DFT results

At the hybrid DFT (HSE06) level, a (001)-oriented surface of barium vanadium oxide BaV₃O₈ [P2₁/m] (O termination above Ba, from the bulk band edges) shows an electron affinity of 2.7 eV.
At the hybrid DFT (HSE06) level, a disordered solid solution of Mo₀.₈₅Pt₀.₁₅S₂ [R3m] shows a computed band gap of 0.7 eV.